Computed values

tetragonal Ta₃₅AgTe₅Se₅ in P4, tetragonal by r2SCAN+rVV10 (remark: the magnetic order is undecided) => maximum atomic magnetic moment μ_max 0.89 μ_B, Js 0.02 T, abs(P(EF)) 1 %, energetic preference for ferromagnetism over the lowest-lying alternative ordering 0.0 meV per magnetic atom
orthorhombic Ba₂InBi₂F(001) slab in P2₁2₁2₁, orthorhombic by r2SCAN+rVV10 => specific surface energy 0.7 J m-2
monoclinic Mg₁₇Zn₅Ga₂Se₂₄ in Pm, monoclinic by DFT-r2SCAN => mean atomic volume 26 A^3/atom
orthorhombic Si₃O₃N₂ in Ima2, orthorhombic by DFT-r2SCAN => magnetization M 0.0 μB/atom